{"formula": "Zn2STe", "sg": "#156", "case": "under uniaxial strain of -1.5% in the [1-100] direction", "xc": "HSE06@PBE", "calculated E_gap [eV]": 1.0, "expt.": "unstrained ZnS0.5Te0.5 (alloy): band gap = 2.36 eV"}
{"formula": "rock salt SrSe", "sg": "#225", "case": "under 8 GPa", "xc": "GGA-PBE", "calculated E_gap [eV]": 1.9, "expt.": "SrSe (NaCl type, Fm-3m) at ambient pressure: band gap = 3.81 eV (single crystal, 2 K, indirect, X conduction band to Gamma valence band)"}
{"formula": "rock salt KCl", "sg": "#225", "xc": "GW (G0W0 from PBE)", "calculated E_gap [eV]": 8.1, "expt.": "band gap = 8.4 eV (rocksalt)"}
{"formula": "Ba4Zr3HfO12", "sg": "#123", "xc": "r²SCAN", "calculated E_gap [eV]": 3.8}
{"formula": "InGa2Al2As5", "sg": "#8", "xc": "HSE06@PBE", "calculated E_gap [eV]": 1.5}
{"formula": "Ba2Ru2N3F3", "sg": "#42", "case": "under uniaxial strain of -0.8% in the [100] direction", "xc": "DFT-LDA", "calculated E_gap [eV]": 0.0}
{"formula": "Zn2SSe", "sg": "#115", "xc": "PBE0@PBE", "calculated E_gap [eV]": 3.5}
{"formula": "SrFBr", "sg": "#129", "case": "keeping the SrFCl lattice", "xc": "rev-vdW-DF2", "calculated E_gap [eV]": 5.0}
{"formula": "Zr2TiGeO8", "sg": "#8", "case": "under 15 GPa", "xc": "LAK", "calculated E_gap [eV]": 4.1}
{"formula": "Al6MoO12", "sg": "#148", "case": "[11-20]–[1-100] shear strain: +1.12%", "xc": "SCAN", "calculated E_gap [eV]": 2.7}
{"formula": "ScGaAs2", "sg": "#156", "xc": "rSCAN", "calculated E_gap [eV]": 1.1}
{"formula": "h-BN", "xc": "PBE0", "calculated E_gap [eV]": 5.5, "expt.": "band gap = 6.4 eV (hexagonal, approximate)"}
{"formula": "PtPdNi2Si4", "sg": "#6", "case": "+1.6% biaxial strain in (001), no Poisson relaxation", "xc": "GGA-PBEsol", "calculated E_gap [eV]": 0.0}
{"formula": "W2In2PC", "sg": "#38", "xc": "DFT-LDA", "calculated E_gap [eV]": 0.0}
{"formula": "Hf3VCN3", "sg": "Amm2", "case": "+4.5% shear strain between [010] and [001]", "xc": "LAK", "calculated E_gap [eV]": 0.0}
{"formula": "Sn3GeO4", "sg": "#8", "xc": "HSE06@PBE", "calculated E_gap [eV]": 2.2}